With r2SCAN+U+rVV10, we obtain for tantalum oxide phosphate (Pnma, no. 62) (no spin) a theoretical E_g of 3.57 eV. With DD-r2SCANH with spin-orbit coupling, we obtain for Cu₂MgSiSe₂S₂ (C2, no. 5) a theoretical E_g of 2.78 eV. With an optimally tuned hybrid, we obtain for ilmenite magnesium titanium trioxide a theoretical E_g of 5.99 eV. In the lab, it shows a band gap of 3.7 eV (geikielite). With HSEsol, we obtain for cubic trilithium bismuthide (Fm3̄m, no. 225) a theoretical E_g of 0.83 eV. As measured, Li3Bi (Fm-3m) has a band gap of 0.7 eV (thermal gap). Calculations on Ba₂PBr (R3̄m, no. 166) with DFT-HSE06 yield a theoretical E_g of 1.88 eV. Calculations on the iron gallium germanide Fe₃GaGe₂ (P6/mmm, no. 191) with DFT-r2SCAN yield a theoretical E_g of 0.00 eV. Calculations on wurtzite-derived orthorhombic zinc tin nitride (Pna2₁, no. 33) with DFT-HSE06 yield a theoretical E_g of 1.36 eV. Calculations on CsCl-type ScCo with DFT-r2SCAN yield a theoretical E_g of 0.00 eV. As measured, it has a band gap of 0 eV (CsCl type, a metal, no gap). With DFT-HSE06, we obtain for anti-K2NiF4-type Ca₄As₂O a theoretical E_g of 1.94 eV. With DFT-HSE06, we obtain for Ca3Al2O6 (I4/mmm) a theoretical E_g of 4.21 eV. With DFT-HSE06, we obtain for double perovskite K₂LiInF₆ a theoretical E_g of 7.87 eV. With DFT-r2SCAN, we obtain for intermetallic LuPdZn (P6̄2m, no. 189) a theoretical E_g of 0.00 eV. With DFT-HSE06, we obtain for dilithium cyanamide (I4/mmm, no. 139) a theoretical E_g of 4.88 eV. With DFT-r2SCAN, we obtain for intermetallic MnAu (P4/mmm, no. 123) a theoretical E_g of 0.00 eV. Experimentally, MnAu (phase not stated) has a band gap of 0 eV (metallic, no gap). With DFT-HSE06, we obtain for GeSb4Se4 (P-3m1) a theoretical E_g of 0.00 eV. With DFT-r2SCAN, we obtain for Na₄(O₂)₃ (R3c, no. 161) a theoretical E_g of 0.00 eV.